First-principles data

- gas-phase conversion of SiH$_2$Cl$_2$ to SiH$_2$ClOC(CH$_3$)(O) via protonolysis by CH$_3$C(O)OH with release of HCl: PW6B95-D3(BJ)//ωB97X-D3(BJ) ΔH of reaction at 298 K 3.1 kJ/mol
- homogeneous gas reaction Ga(CH$_3$)$_3$ + CF$_3$ → Ga(CH$_2$)(CH$_3$)$_2$ + CHF$_3$ (abstraction route): r2SCAN-D4//ωB97X-D3(BJ) ΔH of reaction at 298 K -22.8 kJ/mol